First-principles data

HSE06 gives the (11-20) face of Ta3MoGa2C2 (space group P3m1) (6.2 Å thick film) an E_vac − EF of 3.80 eV. PBEsol predicts that the (110) surface of Ni7Zn3 (space group C2/m) (10.3 Å film) has an E_vac − EF of 4.80 eV. HISS gives the (11-20) face of Sc3Sb2S (space group P-3m1) (3.9 Å thick film) an E_vac − EF of 3.67 eV. PBEsol gives the (10-11) face of Fe3Ge2 (space group R-3m) (16.7 Å thick film) an E_vac − EF of 4.68 eV. PBEsol gives the (110) face of PtCu4 (space group I4/mmm) (3.9 Å thick film) an E_vac − EF of 5.18 eV. OFR2 gives the (010) face of TiIrO4 (space group Pmn21) (9.1 Å thick film) an E_vac − EF of 5.92 eV. r²SCAN+SOC predicts that the (010) surface of La3PSe2 (space group C2/m) (6.4 Å film) (remark: doubtful) has an E_vac − EF of 2.53 eV. rev-vdW-DF2 gives a film with its surfaces parallel to the (001) planes of BaSnBi2 (about 9 Å thick, orientation given in the ordered crystal's axes, with phosphorus in place of the outermost bismuth) (remark: doubtful: the cells may differ in a second way, such as a distortion that only some of them made, so their differences needn't come from the stated change) an E_vac − EF of 3.86 eV. WC gives the (010) face of C54 titanium digermanide (10.7 Å thick film) an E_vac − EF of 4.62 eV. HSE06 gives the (110) face of NbNiSn (space group F-43m) (10.5 Å thick film) an E_vac − EF of 4.58 eV. BEEF-vdW gives a freestanding sheet of lanthanum dibromide (LaBr2) (space group R3m) (2-layer stack) an E_vac − EF of 4.30 eV. PBEsol predicts that a film with its surfaces parallel to the (10-10) planes of LiYCu2P2 (t ≈ 14 Å, outermost Cu atoms replaced with Ag) has an E_vac − EF of 4.47 eV. BEEF-vdW predicts that the (110) face of Ta2Nb2CrN5 (space group I4mm) (4.3 Å thick film) (remark: not the ground state) has an E_vac − EF of 3.51 eV. HSE06 gives the (10-10) face of YTaN2 (space group R-3m) (5.6 Å thick film) an E_vac − EF of 3.49 eV. r²SCAN gives the (101) face of Co2CuAl3 (space group P4/mmm) (5.4 Å thick film) (remark: doubtful: the cells may be in different spin or electronic states, so their differences needn't come from the stated change) an E_vac − EF of 4.16 eV. PBEsol gives the (100) face of Ca2Rh2Sb (space group C2/c) (14.4 Å thick film) an E_vac − EF of 3.36 eV. WC gives the (001) face of YPd2Ga (space group Pnma) (8.3 Å thick film) an E_vac − EF of 3.78 eV. HSE06 predicts that As substituting for Se (next to 2 Mo and 1 Zr) in a sheet of ZrMoSe4 (1 in 24) (remark: doubtful: a missing or small moment may come from starting with too little spin, or none) has an E_vac − EF of 5.43 eV. LDA predicts that the (010) face of FeCoSi (space group Pnma) (3.7 Å thick film) has an E_vac − EF of 4.85 eV. r²SCAN predicts that the (11-20) surface of Zr4AuGaN2 (space group P-6m2) (6.5 Å film) has an E_vac − EF of 3.09 eV. MS-PBEl predicts that the (110) face of HfPdAgAl (space group F-43m) (9.1 Å thick film) has an E_vac − EF of 4.01 eV. PBEsol gives the (11-20) face of SrPtSb (space group P-6m2) (4.5 Å thick film) an E_vac − EF of 3.80 eV. HSE06 gives a (100) film of CuFeSb (about 8 Å thick, with Mn for the outermost Cu) (remark: doubtful) an E_vac − EF of 4.07 eV. PBEsol predicts that the (101) face of Nb4NiAs (space group P4/mcc) (7.8 Å thick film) has an E_vac − EF of 4.15 eV.